First-principles data

Si(100)-(2×1) with a monolayer of hydrogen (one H on every dimerized Si), reaction Si-H* + AlMe2Cl → Si-AlMeCl* + CH4 (ligand exchange on a hydrogen-ended surface), simulation box cross-sectional area: 1.18 nm2 by r²SCAN+rVV10 → d_Al–Si (newly formed bond, final state) 2.42 angstrom
H-covered 4H-SiC(000-1) with bilayer steps, reaction AlCH3(g) + H* → AlH(CH3)* (insertion in a surface bond) at a surface Si atom at a step's edge, 2.62 nm² cell by r²SCAN+rVV10 → d_Al-Si (new bond, final state) 2.51 angstrom, d_Al-H (new bond, final state) 1.60 angstrom